r²SCAN gives V3Mn4Si in R-3m (remark: doubtful) a density of electronic states g(E) within roughly 0.2 eV on either side of the Fermi level of 0.372 states/eV per atom, a spin polarization near the Fermi level of -85.76 % and a largest on-site spin moment of 1.184 μB.
r²SCAN gives CsRbNiI5 in Imm2 a largest on-site spin moment of 0.912 μB.
LDA gives calcium disulfide in P-3m1 (remark: doubtful: it includes the strain energy of another functional's geometry) a ΔE_f of -0.8 eV/atom.
LDA gives HfTaZr2Ge2 in P4mm an average volume per atom of 18 Å³/atom.